[r2SCAN] NiFe2Cr in I-4m2: interband ε2 (3 eV) = 24, interband ε2 (5 eV) = 7.3
[r2SCAN] Ag4CaGe2 in Cmmm: interband ε2 (0.5 eV) = 27, interband ε2 (0.75 eV) = 25, interband ε2 (1 eV) = 25, interband ε2 (1.25 eV) = 17, interband ε2 (1.5 eV) = 16, interband ε2 (2 eV) = 11
[r2SCAN] IrPdIn2 in P4/mmm: interband ε2 (0.5 eV) = 20, interband ε2 (0.75 eV) = 14, interband ε2 (1 eV) = 12, interband ε2 (1.25 eV) = 12, interband ε2 (1.5 eV) = 11, interband ε2 (2 eV) = 14
[r2SCAN] AlZnAu6 in P-6m2: interband ε2 (0.5 eV) = 83, interband ε2 (0.75 eV) = 52, interband ε2 (1 eV) = 29, interband ε2 (1.25 eV) = 11, interband ε2 (1.5 eV) = 9.1, interband ε2 (2 eV) = 5.2
[r2SCAN] InNb4C2Sb in P-6m2: interband ε2 (3 eV) = 17, interband ε2 (5 eV) = 13
[r2SCAN] RuPtZnAl in F-43m: interband ε2 (0.5 eV) = 22, interband ε2 (0.75 eV) = 14, interband ε2 (1 eV) = 12, interband ε2 (1.25 eV) = 12, interband ε2 (1.5 eV) = 13, interband ε2 (2 eV) = 14
[r2SCAN] AlZnRuNi in F-43m: interband ε2 (0.5 eV) = 19, interband ε2 (0.75 eV) = 20, interband ε2 (1 eV) = 23, interband ε2 (1.25 eV) = 24, interband ε2 (1.5 eV) = 20, interband ε2 (2 eV) = 17
[r2SCAN] Cs3Ag2ZnF9 in P4/mmm: interband ε2 (0.5 eV) = 19, interband ε2 (0.75 eV) = 5.6, interband ε2 (1 eV) = 3.6, interband ε2 (1.25 eV) = 2.3, interband ε2 (1.5 eV) = 0.75, interband ε2 (2 eV) = 0.31
[r2SCAN] RhNi2Ge in P4/mmm: interband ε2 (3 eV) = 13, interband ε2 (5 eV) = 7.6
[r2SCAN] Au2Ca3Ge3 in Cmcm: interband ε2 (0.5 eV) = 27, interband ε2 (0.75 eV) = 21, interband ε2 (1 eV) = 15, interband ε2 (1.25 eV) = 13, interband ε2 (1.5 eV) = 12, interband ε2 (2 eV) = 15
[r2SCAN+rVV10] Bi4YLa2Ca in P2/m: interband ε2 (3 eV) = 10, interband ε2 (5 eV) = 10
[r2SCAN] Mg5Ga4Ge in P4/mmm: interband ε2 (0.5 eV) = 57, interband ε2 (0.75 eV) = 19, interband ε2 (1 eV) = 48, interband ε2 (1.25 eV) = 17, interband ε2 (1.5 eV) = 8.6, interband ε2 (2 eV) = 4.5
[r2SCAN] AgZrY2 in P4/mmm: interband ε2 (0.5 eV) = 53, interband ε2 (0.75 eV) = 40, interband ε2 (1 eV) = 42, interband ε2 (1.25 eV) = 34, interband ε2 (1.5 eV) = 27, interband ε2 (2 eV) = 18
[r2SCAN] ZnRhCoV in P4mm: interband ε2 (3 eV) = 25, interband ε2 (5 eV) = 9.3
[r2SCAN] GaNiSr in P4/nmm: interband ε2 (0.5 eV) = 41, interband ε2 (0.75 eV) = 27, interband ε2 (1 eV) = 38, interband ε2 (1.25 eV) = 18, interband ε2 (1.5 eV) = 14, interband ε2 (2 eV) = 10
[r2SCAN] Al4Ga2La3 in C2/m: interband ε2 (3 eV) = 13, interband ε2 (5 eV) = 9.6
[r2SCAN] NiZr2 in Pnma: interband ε2 (3 eV) = 20, interband ε2 (5 eV) = 9.9
[r2SCAN] InCuRh2Sc4 in R-3m: interband ε2 (3 eV) = 11, interband ε2 (5 eV) = 9.2
[r2SCAN] AlMg3Ba in P21/m: interband ε2 (0.5 eV) = 60, interband ε2 (0.75 eV) = 44, interband ε2 (1 eV) = 33, interband ε2 (1.25 eV) = 28, interband ε2 (1.5 eV) = 28, interband ε2 (2 eV) = 25
[r2SCAN] NiW in P21/m: interband ε2 (0.5 eV) = 75, interband ε2 (0.75 eV) = 62, interband ε2 (1 eV) = 45, interband ε2 (1.25 eV) = 37, interband ε2 (1.5 eV) = 29, interband ε2 (2 eV) = 25
[r2SCAN] CaIrZnGe2 in I-4m2: interband ε2 (0.5 eV) = 52, interband ε2 (0.75 eV) = 39, interband ε2 (1 eV) = 30, interband ε2 (1.25 eV) = 22, interband ε2 (1.5 eV) = 14, interband ε2 (2 eV) = 9.3
[r2SCAN] Ag2ScLa2 in P4/mbm: interband ε2 (0.5 eV) = 102, interband ε2 (0.75 eV) = 68, interband ε2 (1 eV) = 46, interband ε2 (1.25 eV) = 26, interband ε2 (1.5 eV) = 16, interband ε2 (2 eV) = 10
[r2SCAN] CaInGa4 in P6/mmm: interband ε2 (3 eV) = 8.8, interband ε2 (5 eV) = 4.3
[r2SCAN] Zn2AuMgSr in Imm2: interband ε2 (0.5 eV) = 79, interband ε2 (0.75 eV) = 45, interband ε2 (1 eV) = 31, interband ε2 (1.25 eV) = 22, interband ε2 (1.5 eV) = 19, interband ε2 (2 eV) = 7.8